At the PBEsol level, Mg1 O3 Zn2 (Cm) shows an average distance between Zn and its 4 nearest neighbours of 1.979 angstrom.

According to PBEsol, Cd2 S1 Se3 Zn2 (Pm) has an average distance between Zn and its 4 nearest neighbours of 2.456 angstrom.

According to r2SCAN, Cd3 Mg2 O8 Zn3 (Pm) has an average distance between Zn and its 4 nearest neighbours of 2.004 angstrom and an average distance between Cd and its 4 nearest neighbours of 2.186 angstrom.

At the PBE level, Cd2 Co2 Mg1 O6 Zn1 (Cm) shows an average distance between Zn and its 4 nearest neighbours of 2.023 angstrom and an average distance between Co and its 4 nearest neighbours of 1.979 angstrom.

According to PBE+D3(BJ), Mg2ZnSi3N6 (Cm) has an average distance between Zn and its 4 nearest neighbours of 1.997 angstrom and an average distance between Mg and its 4 nearest neighbours of 1.993 angstrom.